DFT results

[r²SCAN+rVV10] amorphous-phase MgSiO₃, reaction Mg-O + H2O → Mg-OH + H-O of one molecule with one Mg-O bond, at one 1.99 Å bond picked as typical, with the attacked Mg bonded to 5 O, and the leaving O to 1 Si and 2 Mg at angles of 121° and 145° to the bond, in the product (remark: a learned potential made the glass; other bonds change too; the attacked bond doesn't fully break; the product is barely a minimum): Mg–O distance (attacked atom to leaving atom) = 2.43 Å, distance between the attacked Mg and the O of the molecule = 2.03 Å, internuclear distance r from the transferred H to the O of the attacking molecule = 2.03 Å, O(leaving)–H(transferred) distance = 0.98 Å
[r²SCAN+rVV10] amorphous-phase MgAl₂O₄, reaction Mg-O + H2O → Mg-OH + H-O of one molecule with one Mg-O bond, at one 2.27 Å bond picked for a low transition state, with the attacked Mg bonded to 5 O, and the leaving O to 2 Al and 2 Mg at angles of 86°, 89° and 127° to the bond, at the transition state (remark: a learned potential made the glass; other bonds change too): Mg–O distance (attacked atom to leaving atom) = 3.04 Å, distance between the attacked Mg and the O of the molecule = 2.05 Å, internuclear distance r from the transferred H to the O of the attacking molecule = 1.16 Å, O(leaving)–H(transferred) distance = 1.31 Å